At the DD-PBE0 on HSE06 geometries level, Fe on Ga's site next to a vacancy of Ga in wurtzite GaN (P63mc) (charge -3, spin 5/2, about C1 symmetry, nucleus: Ga with 4 N at 1.92 to 1.96 Å, 3.2 Å from the atom with the most spin, the lower in isotropic coupling's size of 2 such) shows a C_Q(⁶⁹Ga) of -8.31 MHz and a spin-up minus spin-down electron count in the atom's Voronoi cell of 0.009 electrons. At the r2SCAN+rVV10 level, one Ar atom in non-crystalline SiC hydrogenated to 42 at.% H (cell formula Si40C44H60) (in one cell's bottleneck window, ringed by 9 silicon and 9 carbon atoms, centered 1.56 Å from the nearest atom of the unperturbed matrix, closest approach 2.09 Å between argon and hydrogen) (remark: the glass is a bond-switching model) shows a distance covered in the barrier-crossing hop of 6.3 Å, a largest net host-atom displacement for the hop across the barrier of 1.0 Å, an activation energy for that single hop out of the shallower well (coarser computational settings) of 1.53 eV and an E_m of that single hop from its lower-energy site (coarser settings) of 2.52 eV. According to r2SCAN+rVV10, Ba-doped tetragonal (P42/nmc) Hf0.5Zr0.5O2 with Ba on 3.12% of cation sites and compensating vacancies on 1.56% of O sites (in-plane lattice fixed to the polar phase's (001) plane at +3% biaxial strain, most stable orientation of this phase, one Zr16Hf15BaO63 special quasirandom structure) (remark: the tetragonal cell is distorted, and is tetragonal only on average) has a volume per cation of 35.68 Å^3 and an in-plane film stress, averaged over the two in-plane directions (tensile > 0) of 8.2 GPa. At the one-shot HSE06 on r2SCAN+rVV10 orbitals and geometries level, a slab model of the orthorhombic Pca21 HfO2 (101) surface (free-standing, 4 cation layers) (c as the polar axis, uptake of 3 H2O per surface plus transfer of 1 H⁺ from the positive to the negative surface, cell area 36 Å²) (remark: this method missed its lab check; sensitive to the arrangement of H; the k-mesh can miss a band edge) shows an ionisation potential from the bulk valence band maximum at the positively polarised face of 7.55 eV and an ionization energy from the bulk VBM at the negative polar surface of 6.40 eV. At the rev-vdW-DF2 level, the surface reaction SiH2N(CH3)2* → SiHN(CH3)2* + H* on the Si-terminated IrSi(011) surface (axes b < a < c) shows a length of the breaking Si-H bond in the transition state of 1.57 Å, a magnitude of the imaginary frequency at the transition state in the rigid-slab approximation of 36 cm⁻¹, a net Bader charge on the adsorbate in the activated complex of 0.28 e and a zero-point vibrational energy correction to the forward reaction barrier of -0.01 eV. At the ωB97X-D3(BJ) level, the product complex of the gas-phase protolysis Mo(CH2CHCH2)Cp(CO)2 + HI → Mo(CH2CHCH2)I(CO)2 + CpH (multiplicity = 1) shows a scissile Mo–C bond distance of 2.25 Å, a Mayer bond order for the molybdenum–carbon bond that undergoes cleavage in the reaction of 2.46, a scissile H–I bond distance of 2.69 Å, a Mayer bond order for the hydrogen–iodine bond that undergoes cleavage in the reaction of 0.00, a separation of the molybdenum and iodine atoms between which the reaction forms a bond of 2.86 Å and a molybdenum-iodine bond order from Mayer analysis for the bond that the reaction forms of 0.86. At the r2SCAN meta-GGA level, an O atom (bonded to 3 In and 1 Zn; 3.80 Å from the defect) at interstitial H (charge -1; as a hydroxyl; nearest metals Ga at 2.3 Å, In at 2.4 Å, In at 2.6 Å, Zn at 2.7 Å and In at 2.9 Å) in amorphous InGaZnO_x (In/Ga/Zn molar ratio 2/1/2) (remark: such values missed their lab check; a learned potential made the glass; metals trap two of the electrons, and in HSE06 such forms are almost never as stable as charge +1) shows a ¹⁷O QCC (C_Q) of 2.39 MHz and a quadrupole asymmetry parameter η of 0.58. At the r2SCAN meta-GGA level, Pd on Mo's site at the stacking fault on (110) in MoSi2 (I4/mmm) (with a shift of 1/4[1-11]) shows a palladium Bader net charge at the nearest site to the fault plane of -0.64 e, a nearest-neighbour distance of Pd at the site closest to the fault plane of 2.532 Å, a Bader charge on Pd in the bulk-like region far from the fault of -0.63 e, a nearest-neighbor distance of Pd far from the fault of 2.623 Å and a relaxation volume far from the fault of 2.2 Å^3. At the r2SCAN meta-GGA level, an O atom (bonded to 4 In; 3.85 Å from the defect) at interstitial H (charge -1; as H on metal; nearest metals In at 1.8 Å, In at 2.0 Å, Ga at 2.8 Å, In at 3.0 Å and Ga at 3.7 Å) in amorphous ternary oxide containing indium and gallium in a mole ratio of 3 to 1 (remark: not checked against measurements; a learned potential made the glass; usually not the lowest form at this charge; without the cell's charged background, about 0.2 eV higher per unit of positive charge; with the core hole its sign may differ) shows an initial-state O 1s core-level binding energy shift relative to the O average in the defect-free film of 0.00 eV and an initial-state chemical shift of the O 1s XPS binding energy from the same atom's defect-free value of -0.09 eV. At the PBEsol + Landauer transport level, the (40-43)[1-210] symmetric tilt GB in hcp Ru (remark: the same calculation in r2SCAN missed its lab check) shows an areal resistance of 0.682 fΩ m², an electron reflection coefficient R (mean) of 51.5 % and a specific Landauer conductance (per unit area) of 0.7545 ×10¹⁵ S/m². According to CCSD(T)//ωB97X-D3(BJ), the gas-phase EI fragmentation BF3(NH3) + e⁻ → [BF2(NH3)]⁺ + F + 2e⁻ (remark: not checked against measurements; a structure keeps a stray imaginary mode) has a thermodynamic threshold energy at 0 K of 12.74 eV. According to one-shot HSE06 on r2SCAN+rVV10 orbitals and geometries, a free-standing (100) film of 6 cation layers cut from rutile (P42/mnm) SnO2 (2×1 cell, with 1 × (O replaced by 2 Cl) on each face per 30 Å² cell) (remark: not checked against measurements; a one-shot gap may be too wide; the k-mesh can miss a band edge) has a mean of the top- and bottom-surface EAs of 6.37 eV and a calculated energy band gap (counting any surface states) of 2.25 eV. At the r2SCAN+rVV10//rev-vdW-DF2 level, the reaction CH3CH2C* → CH3CHC* + H* on Al-terminated RuAl(100) (remark: not checked against measurements) shows a ΔE of reaction with adsorbates at infinite separation of 0.15 eV. According to DFT (PBEsol), a single Mo atom adsorbed on a pseudomorphic Ru bilayer on Cu(111) (remark: the same calculation in r2SCAN+rVV10 missed its lab check on metal adatoms; the adatom is partly embedded, or the surface buckles under it; probably depends on the cell's size; the added element's arrangement is assumed) has an adatom binding energy relative to the free atom (negative = bound) of -7.723 eV. According to ωB97M(2)//ωB97M-V, the gas-phase reaction Ir(acac)(cod) + H2 → IrH(cod) + Hacac (acac: acetylacetonato, cod: 1,5-cyclooctadiene) (remark: not checked against measurements; the saddle lies below the separated products; oxidative addition wasn't searched) has a ΔH^‡ at 298 K for one step, referenced to isolated reactants of 121.3 kJ mol⁻¹. According to rev-vdW-DF2, a vacancy of P in free-standing monolayer phosphorene has a q at E_F = E_VBM + E_g/2 of 0.00 e.